compound; space group; theory; remark; calculated band-gap energy [eV]
orthorhombic ordered Ta0.5Nb2.5V2; Amm2; HSE12; doubtful: it relaxed to a cell whose proportions differ from the given one's by over 8%; 0.0
monoclinic AlO2Sb; C2/m; HSE06; -; 0.0
Cs2AgRhF6; Fm-3m; HSE06; -; 3.7
orthorhombic AlMoO4; Cmmm; HSE06; -; 0.0